First-principles data

PBEsol on HSE06 bands+SOC predicts that ZnTe (space group P6422) has a 300 K ab-plane hole mobility μ<sub>h</sub> of 56.70 cm²/(V s), a hole drift mobility μ<sub>p</sub> (∥ c, T = 300 K) of 378.8 cm²/(V s), a 300 K mobility of holes in the loading direction of 56.70 cm²/(V s) and a mean hole mobility transverse to the applied stress at 300 K of 217.7 cm²/(V s). In experiments on ZnTe (F-43m), the hole mobility is 0.01 m²/(V s) (300 K, p-type) and the hole mobility is 100 cm²/(V s) (298 K). In experiments on ZnTe (zinc blende, F-43m), the hole mobility is 100 cm²/(V s) (approximate). PBEsol on HSE06 bands+SOC gives Sc<sub>2</sub>GaN<sub>3</sub> (space group P-3m1) a 300 K ab-plane hole mobility μ<sub>h</sub> of 85.58 cm²/(V s), a hole drift mobility μ<sub>p</sub> (∥ c, T = 300 K) of 442.8 cm²/(V s), a hole mobility at 300 K averaged over directions in the strained plane of 85.58 cm²/(V s) and a 300 K hole mobility in the direction normal to the strained plane of 442.8 cm²/(V s). PBEsol on HSE06 bands+SOC gives Sc<sub>2</sub>InN<sub>3</sub> (space group I4/mmm) (remark: doubtful) a 300 K ab-plane hole mobility μ<sub>h</sub> of 215.4 cm²/(V s), a hole drift mobility μ<sub>p</sub> (∥ c, T = 300 K) of 3.139 cm²/(V s), a hole mobility at 300 K averaged over directions in the strained plane of 215.4 cm²/(V s) and a 300 K hole mobility in the direction normal to the strained plane of 3.139 cm²/(V s). PBEsol on HSE06 bands+SOC predicts that 1T-HfS2 (space group P-3m1) has a 300 K ab-plane hole mobility μ<sub>h</sub> of 9.298 cm²/(V s), a hole drift mobility μ<sub>p</sub> (∥ c, T = 300 K) of 47.53 cm²/(V s), a hole mobility at 300 K averaged over directions in the strained plane of 9.298 cm²/(V s) and a 300 K hole mobility in the direction normal to the strained plane of 47.53 cm²/(V s). PBEsol on HSE06 bands+SOC gives 3R-molybdenum diselenide a 300 K ab-plane hole mobility μ<sub>h</sub> of 226.0 cm²/(V s) and a hole mobility at 300 K averaged over directions in the strained plane of 226.0 cm²/(V s).